Simulation summary

We ran r2SCAN on the (010) surface of Pb5STe4 (C2/m) (4.5 Å film) and found that its valence band maximum below the vacuum level is 4.7 eV.

When a S dopant on a N site (S_{N}) (next to 3 Ta and 3 Ti) in Ti3TaAl2N2 (P3m1, #156) (1 out of 8) is calculated with PBEsol, the substitution energy is 3.0 eV.

We ran WC on the (001) surface of Sc2Ti2Sn2N (I4/mmm) (7.4 Å film) and found that its work function Φ is 3.4 eV.

When the (001) surface of FeZn2 (I41/amd) (5.4 Å film) is calculated with r2SCAN (remark: doubtful: the run may have ended in a false, metastable or unconverged electronic or spin state), the near-Fermi-level density of states (DOS, window half-width ≈ 0.2 eV) is 0.800 states/eV per atom and the degree of spin polarisation around EF is -58.80 %.

When TiNi3 (P63/mmc, #194) is calculated with PBEsol, the mean atomic volume is 11 Å³ per atom.

When an Ir dopant on a Hg site (Ir_{Hg}) in β-HgS (1 out of 16) is calculated with OFR2 (remark: doubtful: the run may have ended in a false, metastable or unconverged electronic or spin state), the total spin magnetic moment of the cell is 0.001 μB and the max. atomic spin moment ms is 0.001 μB.

When a neutral Pt vacancy in Ti3Pt2Ga (P4/mmm) (24-atom cell) is calculated with PBEsol, the near-Fermi-level density of states (DOS, window half-width ≈ 0.4 eV) is 0.980 states/eV per atom.

When a neutral Al interstitial in Y4AlCl5 (P-1) (30-atom cell, from the pure elements) is calculated with r2SCAN, the formation energy E_f is 1.2 eV.